Computed values

With RPBE on r2SCAN geometries, we obtain for Ag dissolved in CoSi$_{2}$ (Fm-3m, #225) (rich limits set by the pure elements or spontaneous vacancies, ignoring other compounds) (remark: the same calculation in r2SCAN missed its lab check; this route is in doubt) an equilibrium activation energy of diffusion by Co vacancies, from its most stable site (Co-rich) of 4.99 eV, an equilibrium activation energy of diffusion by Si vacancies, from its most stable site (Co-rich) of 2.03 eV, an equilibrium activation energy of diffusion by Co vacancies, from its most stable site (Si-rich) of 2.78 eV and an equilibrium activation energy of diffusion by Si vacancies, from its most stable site (Si-rich) of 3.54 eV.